Computed values

free pair of neutral aluminum and tin atoms, state: lowest found, energy reference: free atoms | scalar-relativistic Hartree-Fock (remark: not checked against measurements) | interaction potential at an internuclear distance of 2 Å: 1.868 eV | interaction potential at an internuclear distance of 2.2 Å: -0.087 eV | interaction potential at an internuclear distance of 2.4 Å: -0.985 eV
free pair of neutral hydrogen and gold atoms, state: lowest found, energy reference: free atoms | scalar-relativistic ωB97M-V (remark: not checked against measurements) | interaction potential at an internuclear distance of 1.3 Å: -2.229 eV
an isolated pair of neutral Te and Pb atoms, lowest electronic state found, relative to the separate atoms | scalar-relativistic Hartree-Fock (remark: not checked against measurements) | interaction potential at an internuclear distance of 0.9 Å: 601.6 eV | interaction potential at an internuclear distance of 1 Å: 382.8 eV | interaction potential at an internuclear distance of 1.1 Å: 245.3 eV
free pair of neutral arsenic and molybdenum atoms, state: lowest found, energy reference: free atoms | scalar-relativistic LDA (remark: not checked against measurements) | interaction potential at an internuclear distance of 1.3 Å: 40.69 eV | interaction potential at an internuclear distance of 1.4 Å: 24.49 eV | interaction potential at an internuclear distance of 1.5 Å: 13.73 eV | interaction potential at an internuclear distance of 1.6 Å: 6.639 eV | interaction potential at an internuclear distance of 1.8 Å: -0.889 eV | interaction potential at an internuclear distance of 2 Å: -3.632 eV
free pair of neutral scandium and palladium atoms, state: lowest found, energy reference: free atoms | scalar-relativistic PBE0 (remark: not checked against measurements) | interaction potential at an internuclear distance of 0.25 Å: 9968.9 eV | interaction potential at an internuclear distance of 0.3 Å: 6624.0 eV | interaction potential at an internuclear distance of 0.35 Å: 4444.2 eV | interaction potential at an internuclear distance of 0.4 Å: 3105.4 eV | interaction potential at an internuclear distance of 0.45 Å: 2239.3 eV | interaction potential at an internuclear distance of 0.5 Å: 1653.7 eV
an isolated pair of neutral B and Na atoms, lowest electronic state found, relative to the separate atoms | scalar-relativistic MP2 (remark: not checked against measurements) | interaction potential at an internuclear distance of 1.2 Å: 8.968 eV | interaction potential at an internuclear distance of 1.3 Å: 6.564 eV | interaction potential at an internuclear distance of 1.4 Å: 4.707 eV | interaction potential at an internuclear distance of 1.5 Å: 3.256 eV | interaction potential at an internuclear distance of 1.6 Å: 2.138 eV | interaction potential at an internuclear distance of 1.8 Å: 0.699 eV
free pair of neutral zinc and palladium atoms, state: lowest found, energy reference: free atoms | scalar-relativistic PBE0 (remark: not checked against measurements) | interaction potential at an internuclear distance of 2.2 Å: -1.032 eV
isolated neutral Mg–Mg diatomic system, state: lowest found, energy reference: free atoms | scalar-relativistic CCSD(T) (remark: not checked against measurements) | interaction potential at an internuclear distance of 2.4 Å: 1.132 eV | interaction potential at an internuclear distance of 2.6 Å: 0.616 eV | interaction potential at an internuclear distance of 2.8 Å: 0.316 eV | interaction potential at an internuclear distance of 3 Å: 0.148 eV | interaction potential at an internuclear distance of 3.25 Å: 0.041 eV